Simulation summary

Within GGA-PBEsol, Co2CuZr3 (space group P4/mmm, #123) is found to have a D(E) averaged from about 0.2 eV below to about 0.2 eV above EF of 0.991 states/eV per atom. Within PET-MAD-S 1.6 (machine-learned potential), InAl5P2Bi4 (space group Cm) (remark: without LO-TO splitting) is found to have a highest phonon wavenumber at q = 0 (without LO–TO splitting) of 385 cm^-1. Ni4Ti3V (space group P4/mmm, #123) was studied in GGA-PBEsol, where its crystallographic density Dx equals 6.996 g/cm^3, its average nearest-neighbor distance ⟨dNN⟩ equals 2.530 Å, its a equals 3.113 Å, its lattice parameter c equals 10.52 Å and its mean first-shell distance at the Ni site equals 2.666 Å. Within HSE, Ge3Sn3Si2 (space group Cm) (+1.5% biaxial strain in the (001) plane) is found to have a theoretical lowest direct bandgap of 0.671 eV, an energy relative to the unstrained structure of 4.024 meV atom⁻¹ and a mean in-plane stress (negative in compression) of 1.685 GPa.